Simulation summary

## RuThAsO(112) surface (P4/nmm)
r2SCAN results
work function: 3.36 eV